Calculated properties

PBEsol-1/2 predicts that As2BaGa2 in P2_1/c has an E_g (PBEsol-1/2) of 1.51 eV.